formula; symmetry; case; theory; CBM depth below vacuum [eV]
CuMgP (210); Pnma, No. 62; P termination above Mg, from the bulk band edges; HSE06; 3.77
MgTi2O2(PO4)2; P21/c; (10-1) surface, ending in O over O, O, half a plane of P, O, O and Ti, from the bulk band edges; r2SCAN; 5.91
chalcopyrite InAgTe2 (110); -; InAgTe2 termination above InAgTe2, from the bulk band edges; HSE06; 4.45
W3Sc2O12 (010); Pbcn, No. 60; 4 O termination above W and 2 W, from the bulk band edges; r2SCAN; 5.50